DFT results

Crystal; Symmetry; System; Method; Bader charge of the H atom (defect charge +1) [e]; Bader charge of the H atom (defect charge -1) [e]
Bi₃SbTe₆; R-3m, #166; hydrogen at an interstitial site (Hᵢ), alloy with an ordered atomic arrangement; r²SCAN+rVV10; -0.09; -0.33